| formula | case | functional | remark | log₁₀ of the equilibrium fractional surface coverage of the undissociated molecule at 250 °C, reactions excluded |
|---|---|---|---|---|
| amorphous Si3N4, surface groups: 4.3 NH2/nm² + 4.3 NH/nm² | AlCl3 adsorbed, surface cell area 1.16 nm², p = 10 Pa | transition-state theory on ωB97M-V//r²SCAN+rVV10 | not checked against measurements; one patch of a glass that a learned potential made; the slab has a lower form | 0.0 |